Simulation summary

1. Sc-Pd-Ag-Ga compound Sc4PdAg2Ga [R-3m]: r2SCAN worst-axis resistivity scaling figure of merit ρ0 × λ 13.4 ×10⁻¹⁶ Ω m²
2. Y2MgRh4As3 (yttrium magnesium rhodium arsenide) [P-4m2]: r2SCAN worst-axis resistivity scaling figure of merit ρ0 × λ 24.9 ×10⁻¹⁶ Ω m²
3. Ca-Y-Rh-Pt compound CaYRhPt [P4mm]: r2SCAN worst-axis resistivity scaling figure of merit ρ0 × λ 46.5 ×10⁻¹⁶ Ω m²
4. Rh4SiP [R-3m]: r2SCAN worst-axis resistivity scaling figure of merit ρ0 × λ 8.13 ×10⁻¹⁶ Ω m²
5. TaGeSi [P4/nmm]: r2SCAN worst-axis resistivity scaling figure of merit ρ0 × λ 26.2 ×10⁻¹⁶ Ω m²
6. MgAg6Ge (magnesium silver germanide) [P4/mmm]: r2SCAN worst-axis resistivity scaling figure of merit ρ0 × λ 11.4 ×10⁻¹⁶ Ω m²
7. BaAg2As2 [I4/mmm]: r2SCAN worst-axis resistivity scaling figure of merit ρ0 × λ 49.2 ×10⁻¹⁶ Ω m²
8. BaMg3Ge2 (barium magnesium germanide) [C2/m]: r2SCAN worst-axis resistivity scaling figure of merit ρ0 × λ 94.3 ×10⁻¹⁶ Ω m²
9. Ti2MnPtSb2 (titanium manganese platinum antimonide) [R3m]: r2SCAN worst-axis resistivity scaling figure of merit ρ0 × λ 59.4 ×10⁻¹⁶ Ω m², spin polarization of the current -100 %
10. DyNpPo4 [Imm2]: r2SCAN+rVV10 worst-axis resistivity scaling figure of merit ρ0 × λ 112 ×10⁻¹⁶ Ω m², spin polarization of the current -21 %
11. Pt4CuZnAl2 [R-3m]: r2SCAN worst-axis resistivity scaling figure of merit ρ0 × λ 8.78 ×10⁻¹⁶ Ω m²
12. Sr2Pd4Sn3As (strontium palladium tin arsenide) [P-4m2]: r2SCAN worst-axis resistivity scaling figure of merit ρ0 × λ 49.6 ×10⁻¹⁶ Ω m²
13. Hf-Zn-In compound Hf2ZnIn [I4/mmm]: r2SCAN worst-axis resistivity scaling figure of merit ρ0 × λ 20.1 ×10⁻¹⁶ Ω m²
14. Ag2InF6 (silver indium fluoride) [P42/mnm]: r2SCAN worst-axis resistivity scaling figure of merit ρ0 × λ 671 ×10⁻¹⁶ Ω m², spin polarization of the current -100 %
15. MnIn2PaO6 (manganese indium protactinium oxide) [R3]: r2SCAN+U worst-axis resistivity scaling figure of merit ρ0 × λ 98.6 ×10⁻¹⁶ Ω m², spin polarization of the current -20 %
16. Zr2TiZnC (zirconium titanium zinc carbide) [P4/mmm]: r2SCAN worst-axis resistivity scaling figure of merit ρ0 × λ 60.3 ×10⁻¹⁶ Ω m²